Calculated properties

Formula, System, Functional, Remark, Result
gas-phase reaction Te(nPr)2 → Te(nPr) + nPr, -, ωB97M-V//PBE0-D3(BJ), -, bond dissociation enthalpy at 298 K 213.5 kJ/mol; Gibbs energy of reaction at 298 K and 1 bar 155 kJ/mol; Gibbs energy of reaction at 500 K and 1 bar 113 kJ/mol; Gibbs energy of reaction at 700 K and 1 bar 71 kJ/mol
gas-phase reaction Pd(MeCp)(allyl) → Pd(MeCp) + allyl, -, PBE0-D3(BJ), not checked against measurements, bond dissociation enthalpy at 298 K 292.5 kJ/mol; reaction entropy at 298 K and 1 bar 206 J/(mol K)
the gas-phase reaction Zr(NMe2)2(OH)2 → Zr(NMe2)2(OH) + OH, -, ωB97M-V//PBE0-D3(BJ), not checked against measurements, bond dissociation enthalpy at 298 K 526.9 kJ/mol; Gibbs energy of reaction at 298 K and 1 bar 486 kJ/mol; Gibbs energy of reaction at 500 K and 1 bar 458 kJ/mol; Gibbs energy of reaction at 700 K and 1 bar 431 kJ/mol
gas-phase reaction YCl3(NCMe) → YCl3 + MeCN, NCMe: acetonitrile, ωB97M(2)//PBE0-D3(BJ), not checked against measurements, bond dissociation enthalpy at 298 K 129.4 kJ/mol
gas-phase reaction CaCl2 → CaCl + Cl, -, CCSD(T)//PBE0-D3(BJ), not checked against measurements, bond dissociation enthalpy at 298 K 476.6 kJ/mol
gas-phase reaction LaCl → La + Cl, -, r²SCAN-D4//PBE0-D3(BJ), not checked against measurements; a ground state's spin is unsure; spin-orbit coupling is treated only roughly, bond dissociation enthalpy at 298 K 507.6 kJ/mol
the gas-phase reaction Si(iPr)Cl3 → SiCl3 + iPr, -, PBE0-D3(BJ), -, bond dissociation enthalpy at 298 K 347.0 kJ/mol; reaction entropy at 298 K and 1 bar 196 J/(mol K)
gas-phase reaction Hf(MeCp)2Me(OMe) → Hf(MeCp)Me(OMe) + MeCp, -, PBE0-D3(BJ), not checked against measurements, bond dissociation enthalpy at 298 K 377.5 kJ/mol; reaction entropy at 298 K and 1 bar 240 J/(mol K)